Cl on Se's site in free-standing monolayer InSe | r²SCAN+rVV10 with spin–orbit coupling (remark: depends on the cell's size; such values missed their lab check) | transition level above valence band (0/-1) 1.67 eV | transition level below conduction band (0/-1) 0.38 eV | transition level relative to the vacuum level (0/-1) -4.57 eV
Ru atom dissolved interstitially in amorphous AlN, mean over cells' lowest sites | PBEsol on r²SCAN geometries (remark: not checked against measurements; a learned potential made the glass; charge or spin leaves the guest in some cells; inside a band) | transition level above valence band (+4/+3) -0.36 eV | transition level above valence band (+3/+2) -0.19 eV
diamond cubic Si (No. 227), interstitial O atom paired with a substitutional Zn impurity, in its lowest form at each charge | hybrid DFT (HSE06) (remark: the pair may not be bound) | transition level above valence band (-1/-2) 0.97 eV | pressure coefficient of the transition level's height above the valence band (-1/-2) -2 meV/GPa | pressure coefficient of the transition level's depth below the conduction band (-1/-2) -15 meV/GPa
1T-PtS₂ (monolayer, free-standing), defect: S adatom | dielectric-dependent range-separated hybrid r²SCAN (remark: such values missed their lab check) | transition level above valence band (+1/0) 0.26 eV | transition level below conduction band (+1/0) 2.90 eV | transition level relative to the vacuum level (+1/0) -7.01 eV
cristobalite-like GeSe₂ (No. 122), interstitial P atom | r²SCAN+rVV10 with HSE06 band edges (remark: a lower state may be missing; a charge may not be stable) | transition level above valence band (+1/0) 0.79 eV | transition level below conduction band (+1/0) 1.58 eV | transition level above valence band (0/-1) 1.03 eV | transition level below conduction band (0/-1) 1.35 eV
Sn_Se in free-standing puckered monolayer SnSe | r²SCAN+rVV10 (remark: an unsure charge correction; such values missed their lab check) | transition level above valence band (+2/0) 0.13 eV | transition level below conduction band (+2/0) 1.26 eV | transition level relative to the vacuum level (+2/0) -4.53 eV
NH on P's site in free-standing monolayer phosphorene | r²SCAN+rVV10 with spin–orbit coupling (remark: such values missed their lab check) | transition level above valence band (+1/0) -0.30 eV | transition level below conduction band (+1/0) 1.33 eV | transition level relative to the vacuum level (+1/0) -5.50 eV | transition level above valence band (0/-1) 0.78 eV | transition level below conduction band (0/-1) 0.25 eV | transition level relative to the vacuum level (0/-1) -4.42 eV
B-Ta₂O₅, interstitial W atom | r²SCAN with HSE06 band edges (remark: a lower state may be missing; spin-orbit coupling matters here, and is left out; less sure for a partly filled d or f shell; a charge may not be stable; the host's gap is unsure) | transition level above valence band (+2/+1) 3.45 eV | transition level below conduction band (+2/+1) 1.29 eV | transition level above valence band (+1/0) 3.66 eV | transition level below conduction band (+1/0) 1.08 eV